Computed values

| compound | symmetry | system | method | remark | result | measured |
|---|---|---|---|---|---|---|
| Se2 Si1 | I-43m | (111) facet | r2SCAN | - | surface energy 0.43 J/m² | - |
| Bi4 S7 Sr1 | Cm | - | r2SCAN+rVV10 | - | magnetic moment 0.00 μB per atom | - |
| 3C-SiC | - | ion: Cu, by: interstitial, directions: 1 | a search for hops corrected in HSE06 (with a learned potential, which alone relaxed some or all structures) | - | migration barrier for interstitial Cu along the easiest path, by HSE06 1.61 eV | - |
| ZrSi2-type TiGe2 | - | - | LDA | - | magnetic moment 0.00 μB per atom | - |
| B2 Ba2 C3 Ca3 N4 | Fmmm | - | r2SCAN | - | density 3.81 g/cm³; energy above competing phases 17 meV/atom; cohesive energy 5.53 eV/atom | - |
| ordered Sn0.25Ge0.75Se2O6 | P21/c | - | HSE06 | - | calculated band gap with spin-orbit coupling 5.10 eV | - |
| In4 Sn1 Te4 | Pa-3 | - | HSE06 | - | calculated least direct gap 1.37 eV | - |
| Ca7 Li1 Mn8 O48 Te8 | P312 | - | r2SCAN+U | the magnetic order is undecided | magnetic moment 0.32 μB per atom | - |
| (C6H8ON5)(NO3) | P-1 | - | r2SCAN+rVV10 | - | shear modulus 11 GPa; Young's modulus 29 GPa | - |
| Ni2 O4 Si1 | Imma | - | r2SCAN+U | - | density 5.21 g/cm³; energy above competing phases -5 meV/atom | Ni2 O4 Si1 (olivine, Pnma): density = 4.917 g/cm³ (X-ray density) |
| Er2 O7 V2 | Fd-3m | - | HSE06 | - | density 7.49 g/cm³; energy above competing phases 44 meV/atom | - |
| F2 H1 K1 O6 Te2 | P-1 | - | r2SCAN+rVV10 | - | magnetic moment 0.00 μB per atom | - |